zero-bias junction of FE HfO2(001) (Pca2_1) with Zr-terminated ZrN(111) on both sides, 8-cation-layer film, NaCl-type ZrN coherently strained to it, single domain, atomically abrupt interfaces, cubic fluorite as the polarization reference by LDA on r²SCAN+rVV10 geometries (remark: the same calculation in r2SCAN+rVV10 missed its lab check; the electrode is strained by up to 6.9%; includes any change in the interface's bonding) -> change in the electron barrier on polarization switching (pointing away from the electrode minus toward it) 0.38 eV
2,2,6,6-tetramethyl-3,5-heptanedione (enol) adsorbed on amorphous SiO2 with 4.1 OH per nm², molecularly adsorbed at 0.34 per nm² by RPBE-D3//r²SCAN+rVV10 (remark: the same calculation in r2SCAN+rVV10 missed its lab check; one small patch, and a learned potential made the glass; the surface is metastable, as it has a lower form) -> adsorption energy (negative if bound) -1.17 eV